First-principles data

* Li₂B₃C₃ (space group P6₃/mcm): r²SCAN formation energy -0.24 eV atom⁻¹
* Ti₄Na₂O₉ (space group C2/m): r2SCAN, quasi-harmonic to first order mean linear thermal expansion coefficient at 300 K from r2SCAN 7.7 10⁻⁶/K, average linear thermal expansion coefficient from 300 to 1000 K calculated with r2SCAN 8.9 10⁻⁶/K, thermodynamic Gruneisen parameter γ_th at T = 300 K from the r2SCAN meta-GGA 0.95, α_V B_T (300 K, r²SCAN) 2.59 MPa/K